compound  space group  method  electronic density of states at the Fermi level N(E_F) [per eV per atom]
hexagonal ZnCuTi  P-62m  DFT-r2SCAN  0.48